HSE06+D3(BJ) run on ZrTiTe4 (C2/m) finished: N(E) within ~0.4 eV of EF = 0.246 states/eV per atom
r2SCAN run on KRbInCuCl6 (R-3m), 2:2 superlattice finished: cell volume per atom = 25 A^3/atom
EV93 run on MnCu4ZnIn2 (P4/mmm) finished: N(E) within ~0.4 eV of EF = 0.352 states/eV per atom, spin polarization near the Fermi level = -23.80 %, largest local spin magnetic moment μ_spin = 3.567 μ_B
r2SCAN run on La2Y2GePTe2 (Cmmm), 1:1 superlattice finished: calculated E_gap = 0.0 eV
r2SCAN run on Hf2ZrTaW4Si4 (Aem2), 2:2 superlattice finished: mean bond length at the Zr site for 15-fold coordination = 3.028 Å
MACE-MPA-0 (machine-learned potential) run on GeS2 (I-42d) finished: formation enthalpy = -0.3 eV atom⁻¹; vs lab value: GeS2 (phase not stated): formation enthalpy -125.4 kJ/mol (298 K)
PBEsol+DMFT run on NiPtAu2Ag4 (Pc), 2:2 superlattice finished: calculated E_gap = 0.0 eV
r2SCAN run on YZrCoNiAl (Pmm2), 1 + 1 superlattice finished: formation enthalpy = -0.4 eV atom⁻¹
PBEsol run on NaRhSe2 (R-3m) finished: bulk modulus = 58 GPa
PBEsol run on TaOF2 (P4/mmm) finished: cell volume per atom = 16 A^3/atom
PBEsol run on Mo2CoNi (Pmm2) finished: bulk modulus = 275 GPa
SevenNet-l3i5 (machine-learned potential) run on Sr2RuNbO6 (Fm-3m) finished: longitudinal sound speed in the polycrystalline material = 6.615 km s⁻¹, polycrystalline transverse sound velocity = 3.310 km s⁻¹, Debye temperature derived from elastic moduli = 468.4 K